DFT results

crystal	symmetry	system	theory	remark	result
Al7BN8	Cm	n-type conduction	r2SCAN + SOC	-	S (300 K, doping 1e+18 cm⁻³) -396 uV/K; S (300 K, doping 1e+19 cm⁻³) -206 uV/K; S (300 K, doping 1e+20 cm⁻³) -68 uV/K
BaMgSi	P4/nmm	electrons	HSE06 + SOC	-	S (300 K, doping 1e+18 cm⁻³) 14 uV/K; S (300 K, doping 1e+19 cm⁻³) 13 uV/K; S (300 K, doping 1e+20 cm⁻³) 7 uV/K; S (300 K, doping 1e+21 cm⁻³) -14 uV/K
Si2Te3S	Cm	electrons	r2SCAN + SOC	The undoped crystal's own electrons and holes change the coefficient by 10 μV/K or more up to 10¹⁸ per cm³ at 900 K, and the second set's often at heavier doping and lower temperature too. Those values hang on the gap, and on giving electrons and holes the same relaxation time. r2SCAN usually makes a gap too narrow. HSE06 gives these bands a gap of 1.38 eV	S (300 K, doping 1e+18 cm⁻³) -419 uV/K; S (300 K, doping 1e+19 cm⁻³) -227 uV/K; S (300 K, doping 1e+20 cm⁻³) -77 uV/K
Y4Te3Se2S2	C2/m	n-type conduction	r2SCAN + SOC	-	S (300 K, doping 1e+18 cm⁻³) -509 uV/K; S (300 K, doping 1e+19 cm⁻³) -315 uV/K; S (300 K, doping 1e+20 cm⁻³) -160 uV/K; S (300 K, doping 1e+21 cm⁻³) -70 uV/K
Cd4BeSe5	I-4	free holes	HSE06 + SOC	-	S (300 K, doping 1e+18 cm⁻³) 510 uV/K; S (300 K, doping 1e+19 cm⁻³) 315 uV/K; S (300 K, doping 1e+20 cm⁻³) 140 uV/K; S (300 K, doping 1e+21 cm⁻³) 46 uV/K
Be2GeSiP4	I-4	free holes	HSE06 + SOC	-	S (300 K, doping 1e+18 cm⁻³) 507 uV/K; S (300 K, doping 1e+19 cm⁻³) 315 uV/K; S (300 K, doping 1e+20 cm⁻³) 151 uV/K; S (300 K, doping 1e+21 cm⁻³) 43 uV/K
calcium carbodiimide (CaCN2)	R-3m	n-type conduction	HSE06 + SOC	-	S (300 K, doping 1e+18 cm⁻³) -432 uV/K; S (300 K, doping 1e+19 cm⁻³) -239 uV/K; S (300 K, doping 1e+20 cm⁻³) -83 uV/K; S (300 K, doping 1e+21 cm⁻³) -35 uV/K
bismuth copper selenium oxide (BiCuOSe)	P4/nmm	n-type conduction	r2SCAN + SOC	The undoped crystal's own electrons and holes change the coefficient by 10 μV/K or more up to 10¹⁸ per cm³ at 300 K, up to 10¹⁹ at 600 K and up to 10²⁰ at 900 K, and the second set's often at heavier doping and lower temperature too. Those values hang on the gap, and on giving electrons and holes the same relaxation time. r2SCAN usually makes a gap too narrow. HSE06 gives these bands a gap of 0.72 eV	S (300 K, doping 1e+18 cm⁻³) -262 uV/K; S (300 K, doping 1e+19 cm⁻³) -128 uV/K; S (300 K, doping 1e+20 cm⁻³) -63 uV/K